Computed values

| Compound | Symmetry | Functional | Result |
|---|---|---|---|
| Fe$_4$NbZn | F$\bar{4}$3m | r2SCAN meta-GGA | lightness in the CIE L*a*b* color space 81; a* coordinate in CIELAB color space -1; b* value 5; C*$_{ab}$ 5 |
| KMgO$_9$P$_3$ | P$\bar{6}$c2 | r2SCAN meta-GGA | number of 3p electrons per potassium atom in filled states 6.0; centre of gravity of the occupied K 3p states with respect to the top of the valence band -10.85 eV; number of 3p electrons per phosphorus atom in filled states 1.1; centre of gravity of the occupied P 3p states with respect to the top of the valence band -5.90 eV; number of 2p electrons per oxygen atom in filled states 5.1; centre of gravity of the occupied O 2p states with respect to the top of the valence band -3.08 eV |